Calculated properties

antiperovskite Co₃CuN; r2SCAN; largest atomic moment: 1.57 μB; magnetisation: 1.11 T; size of the spin polarisation at Fermi level: 50 %; lead of parallel spins over the best other order: 78 meV per magnetic atom
orthorhombic F4 Sr1 Tl2 (Pbam, No. 55); PBE; energy of formation: -2.6 eV per atom
monoclinic Lu2 Mn3 Ru1 Si4 (C2/m, No. 12); r2SCAN; net moment: 0.0 μB per atom
tetragonal Cs4 F4 Ni1 O1 (I4/mmm, No. 139); r2SCAN+U; density: 4.92 g/cm³